Formula; Space group; System; Functional; Density of states within about 0.2 eV of the Fermi level [states/eV per atom]
CuYBC(100) surface; P4/nmm; 5.3 Å film; LDA; 0.277